Calculated properties

the reaction Mo(CH2CHCHCH2)2* + O* → Mo(CH2CHCHCH2)(CH2CHCCH2)* + OH* on Mo(110) was studied in RPBE//rev-vdW-DF2 (remark: this method puts whole depositions too far uphill), where its reaction energy E_rxn, non-interacting separate adsorbates equals 0.88 eV. Within rev-vdW-DF2, the reaction CH3C(CH)C(CH2)CH3* → CH3C(C)C(CH2)CH3* + H* on Ru(10-15) (remark: not checked against measurements) is found to have a reaction energy E_rxn, non-interacting separate adsorbates of -0.78 eV.